First-principles data

When Mn<sub>2</sub>BaSb<sub>2</sub> (space group I4/mmm, #139) is calculated with DFT (r2SCAN), the phonon mean-free-path at a normalised accumulated thermal conductivity of 0.5 at 300 K (Peierls–Boltzmann equation, r²SCAN) is 15.4 nm and the four-phonon scattering fraction for heat-carrying modes at 300 K from the Boltzmann transport equation with r2SCAN is 16.1 %. When Co2FeO4 (space group Imma) is calculated with DFT (r2SCAN), the phonon mean-free-path at a normalised accumulated thermal conductivity of 0.5 at 300 K (Peierls–Boltzmann equation, r²SCAN) is 151.3 nm and the four-phonon scattering fraction for heat-carrying modes at 300 K from the Boltzmann transport equation with r2SCAN is 4.8 %. When ordered Sc<sub>1.5</sub>Al<sub>0.5</sub>N (space group P6<sub>3</sub>/mmc, #194) is calculated with DFT (r2SCAN), the phonon mean-free-path at a normalised accumulated thermal conductivity of 0.5 at 300 K (Peierls–Boltzmann equation, r²SCAN) is 23.1 nm and the four-phonon scattering fraction for heat-carrying modes at 300 K from the Boltzmann transport equation with r2SCAN is 7.0 %. When YInS3 (space group P21/m) is calculated with r2SCAN+rVV10, the phonon mean-free-path at a normalised accumulated thermal conductivity of 0.5 at 300 K (Peierls–Boltzmann equation, r²SCAN) is 52.6 nm and the four-phonon scattering fraction for heat-carrying modes at 300 K from the Boltzmann transport equation with r2SCAN is 30.8 %. When CdPo (space group F-43m) is calculated with r2SCAN+rVV10, the phonon mean-free-path at a normalised accumulated thermal conductivity of 0.5 at 300 K (Peierls–Boltzmann equation, r²SCAN) is 100.0 nm and the four-phonon scattering fraction for heat-carrying modes at 300 K from the Boltzmann transport equation with r2SCAN is 66.0 %. We ran r2SCAN+rVV10 on HgMg<sub>2</sub>Se<sub>3</sub> (space group Cc, #9) and found that its phonon mean-free-path at a normalised accumulated thermal conductivity of 0.5 at 300 K (Peierls–Boltzmann equation, r²SCAN) is 37.5 nm, its Tr(κ<sub>L</sub>)/3 of the isotopically pure material at 300 K (BTE, r2SCAN functional) is 1.28 W/(m K) and its four-phonon scattering fraction for heat-carrying modes at 300 K from the Boltzmann transport equation with r2SCAN is 27.0 %. When ZnMnTe2 (space group P-4m2) is calculated with r2SCAN+rVV10, the phonon mean-free-path at a normalised accumulated thermal conductivity of 0.5 at 300 K (Peierls–Boltzmann equation, r²SCAN) is 198.8 nm and the four-phonon scattering fraction for heat-carrying modes at 300 K from the Boltzmann transport equation with r2SCAN is 28.0 %. We ran DFT (r2SCAN) on Al<sub>3</sub>Ba<sub>3</sub>N<sub>5</sub> (space group C2/c, #15) and found that its phonon mean-free-path at a normalised accumulated thermal conductivity of 0.5 at 300 K (Peierls–Boltzmann equation, r²SCAN) is 5.5 nm and its four-phonon scattering fraction for heat-carrying modes at 300 K from the Boltzmann transport equation with r2SCAN is 8.7 %. When Hg<sub>2</sub>GeSiAs<sub>4</sub> (space group I-4, #82) is calculated with DFT (r2SCAN), the phonon mean-free-path at a normalised accumulated thermal conductivity of 0.5 at 300 K (Peierls–Boltzmann equation, r²SCAN) is 19.2 nm and the four-phonon scattering fraction for heat-carrying modes at 300 K from the Boltzmann transport equation with r2SCAN is 31.4 %. We ran DFT (r2SCAN) on Al<sub>4</sub>BaO<sub>7</sub> (space group C2/c, #15) and found that its phonon mean-free-path at a normalised accumulated thermal conductivity of 0.5 at 300 K (Peierls–Boltzmann equation, r²SCAN) is 44.6 nm, its Tr(κ<sub>L</sub>)/3 of the isotopically pure material at 300 K (BTE, r2SCAN functional) is 7.06 W/(m K) and its four-phonon scattering fraction for heat-carrying modes at 300 K from the Boltzmann transport equation with r2SCAN is 5.7 %. When Ag<sub>2</sub>Sr<sub>3</sub>O<sub>5</sub> (space group Immm, #71) is calculated with DFT (r2SCAN), the phonon mean-free-path at a normalised accumulated thermal conductivity of 0.5 at 300 K (Peierls–Boltzmann equation, r²SCAN) is 11.0 nm and the four-phonon scattering fraction for heat-carrying modes at 300 K from the Boltzmann transport equation with r2SCAN is 9.6 %. We ran r2SCAN+rVV10 on CdGa4Bi4S (space group R3m) and found that its phonon mean-free-path at a normalised accumulated thermal conductivity of 0.5 at 300 K (Peierls–Boltzmann equation, r²SCAN) is 233.9 nm and its four-phonon scattering fraction for heat-carrying modes at 300 K from the Boltzmann transport equation with r2SCAN is 30.3 %.